{"compound": "Au3Ag3Sn2", "space_group": "Pmm2", "system": "ε_[010] = +0.8%, uniaxial", "method": "PBEsol", "average volume per atom [A^3/atom]": 18.9}